DFT results

Q: What does SevenNet-0 (machine-learned potential) give for Ba$_3$HfNb$_2$O$_9$ (P$\bar{3}$m1) (remark: without LO-TO splitting)?
A: The maximum zone-center phonon frequency (no LO-TO splitting) is 650 1/cm.

Task: estimate the MACE-MPA-0 (machine-learned potential) result for Ta2Re4Mo (C2/m) (remark: without LO-TO splitting).
Answer: maximum zone-center phonon frequency (no LO-TO splitting) 197 1/cm

Q: What does vdW-DF give for O$_6$Pd$_2$Zr (P$\bar{3}$1m) (remark: without LO-TO splitting)?
A: The maximum zone-center phonon frequency (no LO-TO splitting) is 660 1/cm.

Task: estimate the PET-MAD-S 1.6+D3(BJ) (machine-learned potential) result for F$_3$Kr (P2$_1$/c) (at a pressure of 0.5 GPa) (remark: without LO-TO splitting).
Answer: maximum zone-center phonon frequency (no LO-TO splitting) 603 1/cm